Simulation summary

polar orthorhombic (Pca21) ZrO2 with Sc on 6.25% of the cation sites and V on 6.25% of the cation sites, stress-free, one quasi-random Zr28Sc2V2O64 cell by r2SCAN (remark: not checked against measurements) => lattice constant a 5.323 Å, b-axis lattice parameter 5.049 Å, c 5.089 Å
gas-phase silyl group transfer between MoO2F2 and SiH4 producing MoO2(SiH3)F and HF by CCSD(T)//ωB97X-D3(BJ) (remark: not checked against measurements; a species has a lower, rearranged form) => ΔH_rxn at 298 K 101.5 kJ/mol
subsurface O migration toward the (111) surface of Ir, 6 O adatoms per cell (10.3 nm⁻²), the most weakly bound one resurfacing from its preferred site at most 2.15 Å deep to its preferred surface site while the rest remain adsorbed by BEEF-vdW + harmonic transition-state theory on rescaled rev-vdW-DF2 geometries and vibrations (remark: not checked against measurements; the saddle leads to a state with a displaced host atom) => log₁₀ rate constant (s⁻¹) at 200 °C 11.1, log₁₀ rate constant (s⁻¹) at 300 °C 11.5, log₁₀ rate constant (s⁻¹) at 400 °C 11.7
amorphous InGaZnO4, O atom (neighbours Ga at 1.81 Å (which has 4 O), Ga at 1.86 Å (4 O), In at 2.23 Å (6 O); 2.62 Å from the defect) at an O vacancy (charge +2; the missing O was bonded to 1 In, 1 Ga and 2 Zn; nearest metals Zn at 1.9 Å, Ga at 2.1 Å, Zn at 2.5 Å, In at 3.0 Å and Ga at 3.1 Å) by r2SCAN (remark: such values missed their lab check; a learned potential made the glass) => ¹⁷O quadrupolar coupling constant C_Q 5.15 MHz, EFG asymmetry parameter η 0.58